Q: What does rev-vdW-DF2 give for the band of the O-H stretch of OH bonded to Si (one mode per cell) at the reacting site before the step O-SiMe3* + ZrCp(NMe2)3 → O-Zr(C5H5)(NMe2)2* + SiMe3(NMe2) (earlier: SiMe3(NMe2) binds at O-H and loses NMe2 as HNMe2) on α-cristobalite SiO2(101) surface with 4.9 single silanol groups per nm² (in-plane cell area of 1.6 nm²) (remark: such values missed their lab check in r2SCAN+rVV10)?
A: The harmonic wavenumber is 3653 cm-1.

Task: estimate the r²SCAN+rVV10 result for the band of the C-H stretch of CH3 bonded to Al and Hf (the higher in wavenumber of 2 such; one mode per cell) at the reacting site after the step O-H* + AlMe3 → O-AlMe2* + CH4 on hydroxylated m-HfO2(-111) with 2.3 terminal and 2.3 bridging OH groups per nm² (in-plane cell area of 1.3 nm²) (remark: such values missed their lab check in r2SCAN+rVV10; the product may have lower forms).
Answer: harmonic wavenumber 3004 cm-1, anharmonic frequency (Morse estimate) 2875 cm-1 and ν̃_harm with H replaced by ²H 2205 cm-1

Task: estimate the rev-vdW-DF2 result for the band of the scissor of NH2 bonded to Hf (one mode per cell) at the reacting site before the step N-Hf(NH2)(NEtMe)2* + NH3 → N-Hf(NH2)2(NEtMe)* + HNEtMe (earlier: Hf(NEtMe)4 binds at N-H and loses NEtMe as HNEtMe, then NH3 replaces the grafted group's NEtMe with NH2, releasing HNEtMe) on β-Si3N4(0001) covered with NH2 (6.0 nm⁻²) and NH (6.0 nm⁻²) (in-plane cell area of 1.5 nm²) (remark: such values missed their lab check in r2SCAN+rVV10).
Answer: harmonic wavenumber 1505 cm-1

Q: What does rev-vdW-DF2 give for the band of the bend of SiH bonded to three Si (2 modes per cell) at the reacting site before the step N-H* + Hf(NEtMe)4 → N-Hf(NEtMe)3* + HNEtMe on Si(100)-(2×1) with 0.5 ML NH2 and 0.5 ML H (one of each on every dimer, NH2 all on one side of the row) (in-plane cell area of 1.2 nm²)?
A: The intensity-weighted ⟨ν̃_harm⟩ is 591 cm-1.

Q: What does PBEsol give for the band of the bend of SiH bonded to four Mo (the lower in wavenumber of 2 such; one mode per cell) at the reacting site after the step SiH3* → SiH2* + H* (earlier: SiH4 dissociates at its bond to H) on pristine Mo(110) (in-plane cell area of 1.1 nm²) (remark: such values missed their lab check in r2SCAN+rVV10; the product may have lower forms)?
A: The harmonic wavenumber is 444 cm-1.